{"formula": "LiICl6", "sg": "C2/m, No. 12", "xc": "r2SCAN+rVV10", "electron mass within layers [m_e]": 0.84, "electron density of states mass [m_e]": 2.7, "effective density of conduction states at 300 K [per cm³]": 1.1e+20, "distance to the next conduction band [eV]": 0.51, "hole mass [m_e]": 2.3, "hole mass within layers [m_e]": 1.8}
{"formula": "selenium", "sg": "C2/m, No. 12", "expt.": "Se (trigonal, P3121): hole mass = 1.4 m_e (density-of-states)", "xc": "r2SCAN+rVV10", "electron mass within layers [m_e]": 0.29, "electron density of states mass [m_e]": 0.83, "effective density of conduction states at 300 K [per cm³]": 1.9e+19, "distance to the next conduction band [eV]": 0.14, "hole mass [m_e]": 0.14, "hole mass within layers [m_e]": 0.098}